DFT results

Task: estimate the PBE result for PbSi5C6 [P3m1] (remark: doubtful: it includes the strain energy of another functional's geometry).
Answer: ΔHf 0.18 eV per atom

Task: estimate the PBEsol result for Ba3Nb2SnO9 [Cmmm] (on the lattice of Ba3Ti2SnO9).
Answer: average DOS within approximately ±0.4 eV of the Fermi level 0.206 states/eV per atom

Task: estimate the LDA result for a 2D sheet of SnSSe (+2.25% in-plane uniaxial strain perpendicular to the shortest lattice vector, other dimensions fixed).
Answer: electron affinity (EA) 5.74 eV

Task: estimate the PBEsol result for ordered EuS0.5Te0.5 [R-3m].
Answer: volume per atom 27.6 A^3/atom